First-principles data

We ran r2SCAN+rVV10 on CsCrTe₂ (cesium chromium telluride) (R-3m) and found that its highest spin moment of any atom is 3.416 Bohr magnetons.